Calculated properties

DFT (PBEsol) predicts that the (001) surface of IrIn2O6 (P42/mnm) (14.7 Å film) (remark: doubtful) has an E_surf of 1.62 J m-2.
r2SCAN+rVV10 gives the trigonal La6Ag2Zn(11-20) surface (P-3m1, trigonal) (10.9 Å film) an E_surf of 0.86 J m-2.